Computed values

formula & case & functional & remark & Si 2p E$_{B}$(defective) − E$_{B}$(pristine) in the initial-state picture for an atom 3.0 Å from the defect centre [eV] \\
\hline
4H-SiC & C–F complex (C$_\text{i}$–F$_\text{i}$), 4H structure, net charge -3 & r2SCAN & such values missed their lab check; the frozen core may make Si's shifts 10 to 20% too large & -1.41 \\